First-principles data

180° domain wall on the (010) plane of Pca2_1 Hf₀.₉₂₉Ce₀.₀₇₁O₂, with the tetragonal pattern reversed and the polar layers in register, which is locally Pbca, one random arrangement of 168 sites / HSE06 on r²SCAN+rVV10 geometries (remark: not checked against measurements) / domain-wall energy -20 mJ/m²
the 180° domain wall on (010) in polar orthorhombic (Pca21) HfO2, with the tetragonal pattern kept and the polar layers shifted by half a cell, strained across the polar axis by +1.5% along a and 0% along b / PBEsol (remark: not checked against measurements) / domain-wall energy 361 mJ/m² / domain-wall migration barrier for a one-step shift of the whole wall, with O staying in its cation tetrahedron 25.5 mJ/m² / ΔP across the wall (O staying in its cation tetrahedron) 102.9 μC cm⁻²